Simulation summary

Al2NP (R3m) | DFT (LDA) (remark: doubtful: it includes the strain energy of another functional's geometry) | ΔHf -0.79 eV atom⁻¹
Pb2SSe (Fmmm) | r2SCAN+rVV10 (remark: doubtful: it includes the strain energy of another functional's geometry) | ΔHf -0.71 eV atom⁻¹
Mo2CuAl3 (P63/mmc) | hybrid DFT (HSE06) (remark: doubtful: it includes the strain energy of another functional's geometry) | ΔHf -0.19 eV atom⁻¹
Hf3ZrPd4Cu4In4 (P-43m) | DFT (r2SCAN) | ΔHf -0.50 eV atom⁻¹
Rh3CuGa4 (I4/mmm) | hybrid DFT (HSE06) (remark: doubtful: it includes the strain energy of another functional's geometry) | ΔHf -0.70 eV atom⁻¹
Zr12AlIn5N6 (P-62m) | hybrid DFT (HSE06) (remark: doubtful: it includes the strain energy of another functional's geometry) | ΔHf -1.22 eV atom⁻¹
ScGa3Al3N7 (Cm) | DFT (r2SCAN) | ΔHf -1.23 eV atom⁻¹
TiAu3Zn2 (P4/mmm) | WC (remark: doubtful: it includes the strain energy of another functional's geometry) | ΔHf -0.34 eV atom⁻¹
Cd3Zn3S2Te3Se (Pm) | DFT (r2SCAN) | ΔHf -0.66 eV atom⁻¹
La2Ni3AlGe4 (P-4m2) | DFT-PBEsol | ΔHf -0.74 eV atom⁻¹
Cs2TiF6 (Fm-3m) | hybrid DFT (HSE06) | ΔHf -3.43 eV atom⁻¹
RuRhPtAl3 (Amm2) | DFT-PBEsol | ΔHf -0.97 eV atom⁻¹
MnNi2Ga3 (P4/mmm) | DFT-PBEsol | ΔHf -0.32 eV atom⁻¹
CoNi2Cu (R-3m) | DFT (r2SCAN) | ΔHf 0.02 eV atom⁻¹
Ga4Al2AsSb5 (C2) | DFT-PBEsol | ΔHf -0.15 eV atom⁻¹
V3IrRh (Cmmm) | DFT-PBEsol | ΔHf -0.28 eV atom⁻¹
Sn2SiGe2 (Cm) | DFT (r2SCAN) | ΔHf 0.09 eV atom⁻¹
ZrNiB4 (Cmmm) | DFT (r2SCAN) | ΔHf -0.61 eV atom⁻¹
In4GaPAs4 (Cm) | DFT (LDA) (remark: doubtful: it includes the strain energy of another functional's geometry) | ΔHf -0.22 eV atom⁻¹
Ba2CoB2O6 (C2/m) | hybrid DFT (HSE06) (remark: not the ground state) | ΔHf -2.61 eV atom⁻¹
W2Mo5C7 (P-6m2) | r2SCAN+SOC | ΔHf -0.21 eV atom⁻¹
double perovskite La2ZnTiO6 | hybrid DFT (HSE06) | ΔHf -3.12 eV atom⁻¹
Sb2SeTe2 (P21/m) | r2SCAN+D3(BJ)+SOC (remark: doubtful: it includes the strain energy of another functional's geometry) | ΔHf -0.15 eV atom⁻¹
Rb4KH5 (R-3m) | DFT (LDA) (remark: doubtful: it includes the strain energy of another functional's geometry) | ΔHf -0.27 eV atom⁻¹